- As3 Nb5 P3 Ta1 [Cm, monoclinic], applied [010]–[001] shear of +2.4%: r2SCAN calculated band gap 0.0 eV